Computed values

Task: estimate the r2SCAN meta-GGA result for Pt$_3$Al$_4$Si$_4$ (Ibam).
Answer: r.m.s. velocity on the Fermi surface 5.52 10⁵ m/s, plasma energy along the a direction 3.96 eV, b-axis plasma frequency 2.04 eV and ω$_p$ (E ∥ c) 3.09 eV

Q: What does r2SCAN, for the best-conducting or the mean polarisation give for Sr$_6$CaBi$_2$F$_{10}$ (Cmmm)?
A: The energy of the lowest-lying plasmon mode for the most conducting or the mean polarization is 2.31 eV.

Task: estimate the DD-r2SCANH with spin-orbit coupling result for Nb$_3$TeBr$_3$Cl$_4$ (P3m1).
Answer: difference between the lowest direct and fundamental band gaps (E$_{dir}$ − E$_g$) in DD-r2SCANH 0.00 eV

Task: estimate the r2SCANh result for CdGa4ON4 (R3m).
Answer: magnetization M 0.0 Bohr magnetons per atom